## heavily tantalum-doped β-Ga2O3 (C2/m) with dopants occupying 4.17% of the gallium sites (1.6×10²¹ atoms/cm³), periodic array of neutral dopants, site beside 6 O, at the undoped r2SCAN lattice, site symmetry m, no spin-orbit coupling
TASK on r2SCAN geometries results
remark: not checked against measurements; dopant states pin the Fermi level, so the carrier count is an estimate
mean energy of the second-lowest majority-spin Ta d level in the conduction band relative to the VBM: 5.56 eV
E_min − E_VBM of the second-lowest majority-spin Ta d level in the conduction band: 5.46 eV
upper edge of the second-lowest majority-spin Ta d resonance in the conduction band relative to the VBM: 5.71 eV
tantalum (Ta) d level filling, second-lowest majority-spin level in the conduction band: 0.0 %
Ta site projection of the second-lowest spin-majority Ta d-derived conduction-band state: 75 %